Simulation summary

(101)-oriented alpha-cristobalite SiO2 with a silanol number of 4.9 OH/nm2 (all single silanols), reaction O-AlMe(OiPr)* + NH3 → O-AlMe(NH2)* + iPrOH (co-reactant's ligand exchange; following O-H* + AlMe2(OiPr) → O-AlMe(OiPr)* + CH4; the grafted Al is bonded to one O and one OH of the surface), 1.63 nm² cell by transition-state theory on rev-vdW-DF2//r²SCAN+rVV10 (remark: r2SCAN+rVV10 missed its lab check on barriers) => log_10 k(300 °C) for barrier crossing by the adsorbed reactant (k in s⁻¹) 7.2, log_10 k(400 °C) for barrier crossing by the adsorbed reactant (k in s⁻¹) 7.9
otherwise bare β2(2×4)-reconstructed InAs(001) surface, reaction CH3* + H* → CH4(g) (recombinative desorption) at a threefold atom at the trench's edge and the dimer atom that it bears (In-CH3 and As-H), 2.96 nm² cell by transition-state theory on RPBE//r²SCAN+rVV10 (remark: r2SCAN+rVV10 missed its lab check on barriers; a higher saddle may lie on the way) => log10(k/s⁻¹) at 400 °C 1.9, log10(k/s⁻¹) at 550 °C 3.9, log10(k/s⁻¹) at 700 °C 5.4
bixbyite In2O3(111) ALD starting surface with 3.4 bridging hydroxyls (OH) per nm², reaction (O)2InMe* + H2O → (O)2In(OH)* + CH4 (co-reactant's ligand exchange; following O-H* + InMe3 → O-InMe2* + CH4 and then O-H* + O-InMe2* → (O)2InMe* + CH4; the grafted In is bonded to three O of the surface), 1.78 nm² cell by transition-state theory on rev-vdW-DF2//r²SCAN+rVV10 (remark: r2SCAN+rVV10 missed its lab check on barriers; the barrier may be largely the molecule's release from another site) => base-10 logarithm of the rate constant (s⁻¹) at 300 °C, with the adsorbed state as the initial state -0.7, base-10 logarithm of the rate constant (s⁻¹) at 400 °C, with the adsorbed state as the initial state 1.5
Si(100)-(2×1), with one H on each dimer atom, reaction Si-H* + WCl5 → Si-WCl4* + HCl (ligand exchange on a hydrogen-ended surface), 1.18 nm² cell by transition-state theory on r²SCAN+rVV10 (remark: not checked against measurements) => log_10 k(300 °C) for barrier crossing by the adsorbed reactant (k in s⁻¹) 4.3, log_10 k(400 °C) for barrier crossing by the adsorbed reactant (k in s⁻¹) 5.5
clean GaAs(001) β2(2×4), reaction PH2C(CH3)3(g) → PHC(CH3)3* + H* (dissociative adsorption) at the two atoms of one dimer (bare As and bare As), the dimer is a top one, 2.55 nm² cell by transition-state theory on rev-vdW-DF2//r²SCAN+rVV10 (remark: r2SCAN+rVV10 missed its lab check on barriers; the adsorbed state is at another site) => base-10 logarithm of the rate constant (s⁻¹) at 400 °C, with the adsorbed state as the initial state 1.0, base-10 logarithm of the rate constant (s⁻¹) at 550 °C, with the adsorbed state as the initial state 3.2, base-10 logarithm of the rate constant (s⁻¹) at 700 °C, with the adsorbed state as the initial state 4.6
β-Si3N4(0001) with F and NH coverages of 6.0 and 6.0 nm⁻², etch step (*N)2SiF2 + HF(g) + HF(g) → (*N)SiF3 + *NH + HF(g) (HF breaking the Si-N back bond, with a second HF as the proton's relay; once the site has reacted with 1 HF; the site also has a dative bond to *NH2), 1.50 nm² cell by transition-state theory on rev-vdW-DF2//r²SCAN+rVV10 (remark: r2SCAN+rVV10 missed its lab check on barriers; a higher saddle may lie on the way; a lower path may exist) => log10 of the forward rate constant (s⁻¹) at 25 °C, starting from the adsorbed reactant -13.9, log10 of the forward rate constant (s⁻¹) at 250 °C, starting from the adsorbed reactant -2.9, log10 of the forward rate constant (s⁻¹) at 600 °C, starting from the adsorbed reactant 2.9
hydroxylated m-HfO2(001) slab carrying 7.6 bridging OH groups per square nanometre, reaction O-AlMeCl* + H2O → O-AlCl(OH)* + CH4 (co-reactant's ligand exchange; following O-H* + AlMe2Cl → O-AlMeCl* + CH4; the grafted Al is bonded to two O and one OH of the surface), 1.06 nm² cell by transition-state theory on rev-vdW-DF2//r²SCAN+rVV10 (remark: r2SCAN+rVV10 missed its lab check on barriers; the barrier may be largely the molecule's release from another site) => log_10 k(400 °C) for barrier crossing by the adsorbed reactant (k in s⁻¹) 5.8
clean Ge(111)-(2×2) with adatoms, reaction Ga(C2H5)3(g) → Ga(C2H5)2* + C2H5* (dissociative adsorption; Ga(C2H5)2 goes to the Ge rest atom and C2H5 to the Ge adatom) at an adatom and the nearest rest atom (bare Ge and bare Ge), 1.66 nm² cell by transition-state theory on rev-vdW-DF2//r²SCAN+rVV10 (remark: r2SCAN+rVV10 missed its lab check on barriers) => base-10 logarithm of the rate constant (s⁻¹) at 300 °C, with the adsorbed state as the initial state 8.6, base-10 logarithm of the rate constant (s⁻¹) at 400 °C, with the adsorbed state as the initial state 9.2, base-10 logarithm of the rate constant (s⁻¹) at 500 °C, with the adsorbed state as the initial state 9.7
Cl-terminated Si0.5Ge0.5(100)-(2×1) surface with one Cl per dimer atom, etch step (*Ge)(*Si)GeCl2 + Cl(g) → (*Si)GeCl3 + *Ge• (Cl• breaking the Ge-Ge back bond; once the site has reacted with 1 Cl2), at a site where one Ge atom starts bonded to Cl at 2.18, Cl at 2.27, Si at 2.44, Ge at 2.53 Å, 1.22 nm² cell by transition-state theory on RPBE//r²SCAN+rVV10 (remark: r2SCAN+rVV10 missed its lab check on barriers; includes the strain of a crowded layer; one random arrangement of the alloy; semilocal DFT tends to lower or remove radicals' barriers; the saddle may be that of another motion) => base-10 logarithm of the forward rate constant in s⁻¹ at 25 °C, with the adsorbed state as the initial state 6.7, base-10 logarithm of the forward rate constant in s⁻¹ at 250 °C, with the adsorbed state as the initial state 9.0
otherwise clean InN(10-10) surface, reaction OH* + H* → O* + H2(g) (elimination from an adsorbed fragment; the group's H leaves with the other site's H) at two bonded surface atoms (In-OH and N-H), 1.61 nm² cell by transition-state theory on RPBE//r²SCAN+rVV10 (remark: not checked against measurements; a spin crossing wasn't calculated; the surface rearranged as it relaxed) => log10(k/s⁻¹) from the start of the reaction path at 400 °C -21.0, log10(k/s⁻¹) from the start of the reaction path at 550 °C -14.7, log10(k/s⁻¹) from the start of the reaction path at 700 °C -10.3
rutile SnO2(110), hydroxylated with 4.7 terminal OH/nm² and 4.7 bridging OH/nm², reaction O-H* + Si2Cl6 → O-Si(SiCl3)Cl2* + HCl (first ligand exchange; SiCl3 = trichlorosilyl), 1.29 nm² cell by transition-state theory on HSE06-D3(BJ)//r²SCAN+rVV10 (remark: r2SCAN+rVV10 missed its lab check on barriers; a barrierless path may exist; sensitive to the slab's thickness) => base-10 logarithm of the rate constant (s⁻¹) at 300 °C, with the adsorbed state as the initial state 8.8, base-10 logarithm of the rate constant (s⁻¹) at 400 °C, with the adsorbed state as the initial state 9.2